trigonal Al35ScN36 (P3m1) / r2SCAN / average volume per atom: 10.5 Å³ per atom
rhombohedral PbGeF6 (R-3) / the RPA on a reaction (on r²SCAN's orbitals, with some energies from r²SCAN) (remark: from its rivals) / RPA average voltage vs. Li down to 1.5 V: 2.88 V
triclinic Fe9(OH)27·5H2O (P1) / r²SCAN+U+rVV10 / computed bandgap energy: 2.38 eV
orthorhombic AuFeZnSe3 (Pca21) / r²SCAN+rVV10 / largest atom-resolved magnetic moment: 3.49 Bohr magnetons / magnetization: 0.00 T / E(lowest non-FM order) − E(FM): -240 meV per magnetic atom
Sc2ReOs4IrB2 (P4/mbm) / r2SCAN / calculated density: 15.39 g/cm3 / E_coh: 7.27 eV per atom / electronic DOS g(EF): 0.35 per eV per atom
HfGeF8 (Pmma) / r²SCAN+rVV10 / total magnetic moment per atom: 0.00 Bohr magnetons per atom
tetragonal Mn4SiO10 (P42/mnm) / r²SCAN+U / largest atom-resolved magnetic moment: 2.52 Bohr magnetons / magnetization: 0.00 T / E(lowest non-FM order) − E(FM): -31 meV per magnetic atom
triclinic HfSe7P2 (P1) / r²SCAN+rVV10 / E_form: -0.52 eV per atom
monoclinic CdMgSi (Pm) / r2SCAN / average volume per atom: 20.9 Å³ per atom
monoclinic MnFeO3H (C2/c) / r²SCAN+U+rVV10 / computed bandgap energy: 1.12 eV
rhombohedral InNH3F3 (R3c) / r2SCAN / total magnetic moment per atom: 0.00 Bohr magnetons per atom
NdPd2Sn (P63/mcm), no spin / r²SCAN+rVV10 / E_form: -0.83 eV per atom